Task: estimate the r2SCAN+rVV10 result for non-crystalline Te₄₂Sb₃₅Se₂₃ (remark: a learned potential made the glass).
Answer: density (d) 5.641 g/cm³, Young's modulus (Y) 20.203 GPa, CN_avg 2.588, avg. bond length 2.796 Å and E_form -0.060 eV per atom

Task: estimate the r2SCAN+rVV10 result for amorphous Hf57Al43 oxide (remark: a learned potential made the glass).
Answer: mass per unit volume 7.38 g/cm³

Task: estimate the r2SCAN+rVV10 result for non-crystalline In₂O₃-ZnO-Ga₂O₃ (36.2 mol% In₂O₃ and 17.7 mol% Ga₂O₃, balance ZnO) (remark: a learned potential made the glass).
Answer: κ_min (Cahill-Pohl, 300 K) 0.92 W/mK, Cahill-Pohl lower limit to the thermal conductivity at high T 1.0 W/mK, longitudinal speed of sound 4.96 km s⁻¹ and transverse sound velocity 2.50 km s⁻¹

Q: What does r2SCAN+rVV10 give for non-crystalline In₀.₆₅Ga₀.₃₅O₁.₅ (remark: a learned potential made the glass; this method failed its lab check; its conductivities tend to be low)?
A: The AF thermal conductivity at 600 K is 0.885 W/mK.

Task: estimate the r²SCAN result for Si on the O site (Si_O) in non-crystalline Hf₁₈.₁₈N₁₈.₁₈O₄₅.₄₅Si₁₈.₁₈ (mean over sites, Fermi level at the valence band's top, against Si and O2 molecules) (remark: the same calculation in HSE06 failed its lab check in oxides; a learned potential made the glass).
Answer: formation energy of the +2 charge state 3.65 eV, formation energy of the +1 charge state 5.92 eV, formation energy of the 0 charge state 7.55 eV, formation energy of the -1 charge state 10.45 eV and formation energy of the -2 charge state 13.21 eV

Task: estimate the r²SCAN result for amorphous W70N30 (remark: a learned potential made the glass).
Answer: electrical resistivity at 300 K from the Kubo-Greenwood formula 201 micro-ohm cm

Q: What does a learned potential give for non-crystalline SiO₂-Al₂O₃-Sc₂O₃ (molar ratio 81:13.1:6)?
A: The mass per unit volume is 2.406 g/cm³, the atom density is 69.782 atoms/nm³ and the average cation coordination is 4.199.

Q: What does r²SCAN give for amorphous Sn68Al19Zn7Ga6 oxide (remark: a learned potential made the glass)?
A: The dielectric constant κ (static) is 13.631.

Task: estimate the r2SCAN+rVV10 result for non-crystalline ZnO-In₂O₃-Al₂O₃ (molar ratio 78.8:15.2:6.1) (remark: a learned potential made the glass).
Answer: harmonic cV at 100 K 0.212 J/(g K), harmonic cV at 150 K 0.304 J/(g K), harmonic cV at 200 K 0.374 J/(g K), harmonic cV at 250 K 0.425 J/(g K), harmonic cV at 300 K 0.461 J/(g K) and harmonic cV at 400 K 0.506 J/(g K)

Task: estimate the r2SCAN+rVV10 result for amorphous La52Hf48 oxide (remark: a learned potential made the glass).
Answer: mass per unit volume 7.53 g/cm³

Q: What does r2SCAN+rVV10 give for non-crystalline Se₆₂Ge₂₄Te₁₄ (remark: a learned potential made the glass)?
A: The mass per unit volume is 4.38 g/cm³.

Task: estimate the r2SCAN+rVV10 result for amorphous H32N31B22Si15 at 2.492 g/cm³ (remark: a learned potential made the glass).
Answer: mean Born effective charge (BEC) on boron atoms 1.77 e, mean Born effective charge (BEC) on hydrogen atoms -0.36 e, mean Born effective charge (BEC) on nitrogen atoms -2.30 e and mean Born effective charge (BEC) on silicon atoms 2.90 e

Task: estimate the r2SCAN+rVV10 result for amorphous Ta33W31Ba19Ti17 oxide (remark: a learned potential made the glass).
Answer: harmonic cV at 100 K 0.154 J/(g K), harmonic cV at 150 K 0.215 J/(g K), harmonic cV at 200 K 0.261 J/(g K), harmonic cV at 250 K 0.297 J/(g K), harmonic cV at 300 K 0.324 J/(g K) and harmonic cV at 400 K 0.361 J/(g K)

Task: estimate the r2SCAN+rVV10 result for non-crystalline Te₄₀As₃₆Ge₂₄ (remark: a learned potential made the glass).
Answer: harmonic cV at 500 K 0.257 J/(g K) and harmonic cV at 600 K 0.258 J/(g K)

Q: What does r²SCAN give for a Na interstitial (Naᵢ) in non-crystalline Ga₄₀O₆₀ (mean over sites, Fermi level at the valence band's top, against bcc Na) (remark: the same calculation in HSE06 failed its lab check; a learned potential made the glass)?
A: The formation energy of the +1 charge state is -3.69 eV.

Task: estimate the r2SCAN+rVV10 result for non-crystalline SiO₂-Al₂O₃-P₂O₅ (molar ratio 70.1:20.1:9.7) (remark: a learned potential made the glass).
Answer: mean Born effective charge (BEC) on aluminum atoms 2.73 e, mean Born effective charge (BEC) on oxygen atoms -1.61 e, mean Born effective charge (BEC) on phosphorus atoms 3.54 e and mean Born effective charge (BEC) on silicon atoms 3.17 e

Q: What does r2SCAN+rVV10 give for non-crystalline TeO₂/GeO₂-doped ZrO₂ (18 mol% TeO₂ and 5 mol% GeO₂) (remark: a learned potential made the glass)?
A: The harmonic cV at 100 K is 0.179 J/(g K), the harmonic cV at 150 K is 0.275 J/(g K), the harmonic cV at 200 K is 0.348 J/(g K), the harmonic cV at 250 K is 0.402 J/(g K), the harmonic cV at 300 K is 0.441 J/(g K) and the harmonic cV at 400 K is 0.491 J/(g K).

Q: What does r2SCAN+rVV10 give for non-crystalline Te₃₂Ge₃₁Se₃₀Sb₇ (remark: a learned potential made the glass; its conductivities tend to be high)?
A: The κ_min (Cahill-Pohl, 300 K) is 0.27 W/mK, the Cahill-Pohl lower limit to the thermal conductivity at high T is 0.27 W/mK, the longitudinal speed of sound is 2.34 km s⁻¹ and the transverse sound velocity is 1.27 km s⁻¹.

Task: estimate the r2SCAN+rVV10 result for non-crystalline As₃₇Te₃₅Se₂₈ (remark: a learned potential made the glass).
Answer: density (d) 4.998 g/cm³, Young's modulus (Y) 17.957 GPa, CN_avg 2.410, avg. bond length 2.561 Å and E_form 0.047 eV per atom

Task: estimate the r2SCAN+rVV10 result for non-crystalline Si₀.₈₅B₀.₁₅O₀.₇₇N₀.₇₇ (remark: a learned potential made the glass).
Answer: electronic dielectric constant 3.09 and static dielectric constant κ 5.95

Task: estimate the r2SCAN with HSE06's shift result for non-crystalline Si₀.₅₆B₀.₄₄O₀.₆₄N₀.₇₆ (remark: a learned potential made the glass).
Answer: theoretical Tauc band gap 4.993 eV and refractive index at 633 nm 1.784

Q: What does r2SCAN+rVV10 give for non-crystalline Al₀.₄Si₀.₃Y₀.₃O₁.₃₇N₀.₁₉ (remark: a learned potential made the glass)?
A: The electronic dielectric constant is 3.17 and the static dielectric constant κ is 10.5.

Q: What does r²SCAN give for non-crystalline Ta₂O₅-La₂O₃-HfO₂ (molar ratio 43.5:30.4:26.1) (remark: a learned potential made the glass)?
A: The dielectric constant κ (static) is 20.310.

Task: estimate the r2SCAN+rVV10 result for amorphous Zr54Y46 oxynitride with 5% N (remark: a learned potential made the glass).
Answer: κ_min (Cahill-Pohl, 300 K) 1.0 W/mK, Cahill-Pohl lower limit to the thermal conductivity at high T 1.2 W/mK, longitudinal speed of sound 5.84 km s⁻¹ and transverse sound velocity 3.02 km s⁻¹

Task: estimate the r2SCAN+rVV10 result for amorphous Si89Al11 oxynitride with 35% N (remark: a learned potential made the glass; this method failed its lab check; its conductivities tend to be low).
Answer: Allen-Feldman thermal conductivity at 300 K 1.05 W/mK and thermal diffusivity at 300 K 0.556 mm²/s

Q: What does r2SCAN+rVV10 give for amorphous Si73C14H13 at 2.281 g/cm³ (remark: a learned potential made the glass)?
A: The harmonic cV at 100 K is 0.272 J/(g K), the harmonic cV at 150 K is 0.448 J/(g K), the harmonic cV at 200 K is 0.590 J/(g K), the harmonic cV at 250 K is 0.697 J/(g K), the harmonic cV at 300 K is 0.776 J/(g K) and the harmonic cV at 400 K is 0.880 J/(g K).

Q: What does r²SCAN give for a-Zr₇₃Al₂₇ (remark: a learned potential made the glass; this method failed its lab check)?
A: The κe + κph at 300 K is 4.71 W/mK, the electronic thermal conductivity at 300 K is 4.20 W/mK and the phononic thermal conductivity kph at 300 K is 0.52 W/mK.

Q: What does r²SCAN give for a-Zr₆₇Cu₂₈Al₅ (remark: a learned potential made the glass; not converged)?
A: The thermopower S at T = 300 K is 2.8 μV K⁻¹.

Q: What does r2SCAN+rVV10 give for non-crystalline HfO₂-MgO (molar ratio 81:19) (remark: a learned potential made the glass)?
A: The density (d) is 8.656 g/cm³, the Young's modulus (Y) is 142.688 GPa, the average cation CN is 6.098, the avg. bond length is 2.092 Å and the E_form is -3.610 eV per atom.

Q: What does HSE give for a C interstitial (Cᵢ) in non-crystalline In₄₀O₆₀ (mean over sites) (remark: this method failed its lab check; a learned potential made the glass; only 1 of 5 sites gave a value)?
A: The (−/0) level relative to the valence band maximum is 3.67 eV, the (−/0) level's depth below the conduction band minimum is -1.47 eV, the (2−/−) level relative to the valence band maximum is 2.96 eV, the (2−/−) level's depth below the conduction band minimum is -0.76 eV, the (0/2+) level relative to the valence band maximum is 2.86 eV and the (0/2+) level's depth below the conduction band minimum is -0.67 eV.

Q: What does r2SCAN+rVV10 give for amorphous Bi44Te56 oxide (remark: a learned potential made the glass)?
A: The harmonic cV at 500 K is 0.331 J/(g K) and the harmonic cV at 600 K is 0.339 J/(g K).

Q: What does r2SCAN+rVV10 give for non-crystalline B₇₄N₂₆ (ρ = 2.911 g/cm³) (remark: a learned potential made the glass; this method failed its lab check; its conductivities tend to be low)?
A: The Allen-Feldman thermal conductivity at 300 K is 2.05 W/mK and the thermal diffusivity at 300 K is 0.762 mm²/s.